Calculated properties

TlNpCl₆ (P3̄1c); r2SCAN+U; net spin moment 0.25 μB per atom